Simulation summary

## Al1 Co1 in Pm-3m, Al randomly substituted for Co, defect concentration 12% on the Co sublattice, 6.1 per 100 sites overall, FM starting configuration
DFT (PBEsol) results
typical nearest-neighbour Co–Co separation: 2.83 Å
typical interatomic distance from cobalt to the closest aluminum atom: 2.41 Å
typical nearest-neighbour Al–Al separation: 2.58 Å